compound  space group  system  method  remark  result
CH3OH adsorbed on Ru(10-15) with a precoverage of 5.9 C2H5 nm⁻²  -  supercell area of 1.35 nm²  rev-vdW-DF2  this method missed its lab check on clean surfaces; the layer has a lower arrangement that the search missed; the search may have missed a lower arrangement of the layer  adsorption energy E_ads (negative = bound) -0.53 eV; weakening of adsorption relative to the clean surface (positive if weaker) 0.49 eV
Hf(OH)3-OSi(OH)3 (cluster model of hafnium silicate) undergoing acid hydrolysis of its Hf-O bond by H3O⁺ in water  -  hydrolysis reaction, 3 additional explicit waters, etchant concentration 1 mol/L  B3LYP-D4/C-PCM  this method missed its lab check; the metal has fewer neighbors than in many solids, so may react far more easily than its film; the metal may hold too few waters; ωB97M-V's barriers on metals are below measured ones; forms with a further bridge, which can be much lower, were left out  ΔG at 25 °C from the lower to the upper of the two points defining the ωB97M-V barrier 68.8 kJ mol⁻¹
cubic BAs  F-43m, No. 216  point defect Sc_B, net magnetization 1 μB (q = +1), 0 μB (q = 0)  DD-r²SCAN  it has rearranged away from the named sites; such values missed their lab check  effective harmonic phonon energy of the q = +1 potential energy curve in the +1/0 configuration coordinate diagram 16 meV; reorganization energy in charge state 0, from the optimized geometry of charge state +1 0.42 eV; electron–phonon coupling strength (Huang–Rhys factor) in charge state 0, from the geometry of charge state +1 23; effective harmonic phonon energy of the q = 0 potential energy curve in the +1/0 configuration coordinate diagram 18 meV; emission FWHM at 0 K for electron capture in charge state +1 0.10 eV
amorphous InGaO_x (In/Ga = 1/2)  -  O atom (bonded to 3 Ga; 2.44 Å from the defect) at an O vacancy with one H 4.3 Å away (charge +1; as H on metal; the missing O was bonded to 1 In and 2 Ga; the metals nearest to the vacant site are Ga at 1.9 Å, In at 2.0 Å, Ga at 2.3 Å, In at 2.9 Å and Ga at 3.5 Å)  r²SCAN  not checked against measurements; a learned potential made the glass; without the cell's charged background, about 0.2 eV higher per unit of positive charge; with the core hole its sign may differ  initial-state contribution to the O 1s binding energy shift from the average over O atoms in the defect-free film -0.29 eV; initial-state ΔBE(O 1s) vs. the same atom without the defect -0.13 eV
Si-N bond breaking by H2O (aqueous, Si3N4 cluster model SiF3-N(SiH3)2)  -  1 M etchant, no further explicit water, associative path  ωB97M-V/C-PCM//B3LYP-D4  this method missed its lab check  ΔG(separated reactants → product complex) at 25 °C -12.8 kJ mol⁻¹
interstitial H in amorphous In-W-O with an In/W atomic ratio of 5/1  -  165-atom cell, configuration 6, Fermi energy at the conduction band edge, ½H2 reference  HSE  a learned potential made the glass; the activation energy is too high, to judge by measurements on In-Ga-Zn oxides  formation plus migration energy for long-range diffusion, from the lowest-energy site, charge state +1 0.56 eV
zinc-blende-structure ZnS(110), clean  -  etch step *ZnCl + HCl(g) → *ZnCl-Cl + H (on 1 S) (HCl splitting its H-Cl bond; once the site has reacted with 1 HCl), 1.22 nm² supercell  r²SCAN+rVV10  -  product-state length of the new Zn-Cl bond 2.23 Å
amorphous InGaO_x (In/Ga = 1/5)  -  In atom (with a share of the trapped electrons; neighbours O at 2.10, 2.16 and 2.24 Å; nearest metal Ga at 2.64 Å; 1.35 Å from the defect) at an O vacancy (charge 0; the missing O was bonded to 1 In and 2 Ga; nearest metals In at 1.4 Å, Ga at 1.5 Å, Ga at 2.5 Å, In at 3.4 Å and Ga at 3.6 Å)  LAK on r²SCAN geometries  such values missed their lab check, which had only other elements; a learned potential made the glass  ¹¹⁵In C_Q 316 MHz; quadrupolar asymmetry parameter η_Q 0.85
a-InGaZnO4 model prepared by cooling at 270 K/ps  -  O atom (neighbours Zn at 2.01 Å (which has 4 O), Zn at 2.05 Å (4 O), Zn at 2.05 Å (4 O), In at 2.19 Å (6 O)), melt-quench model no. 5, without defects, 1 eV smearing, energy calibration from the experimental ZnO peak position  r²SCAN with half a core hole  such values missed their lab check; a learned potential made the glass  oxygen K-edge photoabsorption onset (defined by σ reaching 0.25 Mb) 531.25 eV; O K-edge XAS intensity-weighted average energy (IWAE, 528–548 eV) 538.58 eV; energy of the 1st of 3 peaks in the oxygen K-edge X-ray absorption spectrum 534.4 eV; O K-edge absorption peak energy (2nd of 3 peaks) 537.3 eV; hν at O K-edge XAS peak 3 of 3 541.5 eV
V_O in a-In-La-O (In:La = 5:1)  -  -  HSE  a learned potential made the glass; not checked against measurements  standard deviation over sites of the lowest single-hop vacancy migration barrier, charge +2 0.24 eV
pristine GaAs (110) facet  -  C atom (bonded to 3 H and Al; C-Al 1.97 Å) of intact adsorbed AlMe2Cl, coverage 0.74 × 10¹⁴ cm⁻²  PBEsol ΔSCF on r²SCAN+rVV10 geometries  not checked against measurements  C 1s CLS (reference: C bonded to 3 H and Al in AlMe2Cl gas) -1.80 eV
bixbyite In2O3  Ia-3, No. 206  N_O-Hf_In complex, charge 0, on the In site with 6 O at 2.13 to 2.23 Å, atom: In with 1 N at 2.13 Å and 5 O at 2.17 to 2.27 Å, 2.1 Å from the defect  r²SCAN  -  net Bader charge on In in the ground state 1.87 e; Δq_Bader(In) relative to the pristine bulk -0.06 e
amorphous GaZnO_x (Ga/Zn = 1/5)  -  O atom (bonded to 1 Ga and 2 Zn; 3.61 Å from the defect) at an O vacancy (charge 0; the missing O was bonded to 1 Ga and 3 Zn; nearest metals Ga at 1.4 Å, Zn at 1.7 Å, Zn at 2.0 Å, Zn at 2.3 Å and Zn at 3.4 Å)  LAK on r²SCAN geometries  such values missed their lab check; a learned potential made the glass  ¹⁷O quadrupole coupling constant (C_Q) 4.70 MHz
cleavage of the In–P bond by HF in water for the InCl2(H2O)-PH2 cluster model of InP  -  3 additional explicit H₂O, etchant at 1 mol L⁻¹, path starting with binding of the new group at the metal center  ωB97M-V/SMD//B3LYP-D4  this method missed its lab check; no saddle was found, so a constrained structure stands in for it; includes the metal's uptake of water; the metal may hold too few waters  electronic energy of TS2 (In–F bond formation) relative to separated reactants -14.9 kJ mol⁻¹
HCl-assisted oxidation by H2O2 in water of the Ge-Si bond in a Ge(SiH3)2(OH)-SiH3 cluster representing SiGe  -  3 extra explicit water molecules, etchant 1 M with components pre-complexed, non-lowest alternative, multi-step oxidation  ωB97M-V/C-PCM//B3LYP-D4  this method missed its lab check; ωB97M-V's barriers for Ge and SiGe are far above those from measured etch rates  largest free energy barrier at 25 °C measured from the reactants or any preceding minimum 88.1 kJ mol⁻¹
amorphous InZnO_x (In/Zn = 1/2)  -  In atom (with a share of the trapped electrons; neighbours O at 2.10, 2.13, 2.17 and 2.18 Å; nearest metal In at 2.91 Å; 2.94 Å from the defect) at interstitial H (charge -1; as a hydroxyl; nearest metals Zn at 2.5 Å, Zn at 2.6 Å, Zn at 2.7 Å, Zn at 2.8 Å and Zn at 2.9 Å)  r²SCAN ΔSCF  not checked against measurements; a learned potential made the glass; it may ionize in a larger cell; metals trap two of the electrons, and in HSE06 such forms are almost never as stable as charge +1; includes a lasting rearrangement of the glass; without the cell's charged background, about 0.2 eV higher per unit of positive charge  In 3d core-level binding energy shift relative to the In average in the defect-free film -0.36 eV